r2SCAN+rVV10 gives Pt_3 on H-terminated Si(100)-(2×1), one H per dimer atom (lowest-energy structure found, surface reactions included) (remark: an atom lies within the surface; it reacts with the surface, and a lower structure may well be missing) a nearest-neighbor distance to a surface Si atom of 2.31 Å.